DFT results

According to r2SCAN, Sn7Mg2As2Te8 [#166] has a formation energy of -0.28 eV/atom. At the r2SCAN level, interstitial H in CoNi2B3 [Cmcm] shows a binding energy of one added H atom of -1.35 eV, a volume that one added H atom takes up of 2.6 Å³ and a change of the cell's net moment with one H atom added of 0.00 μB. According to r2SCAN, a neutral vacant Ba site (VBa) in IrBaAs2 [#12] has a change of the net moment by a vacancy of 0.00 μB. According to r2SCAN, Th2N [#164] has a shear modulus of 55 GPa and a Young's modulus of 138 GPa.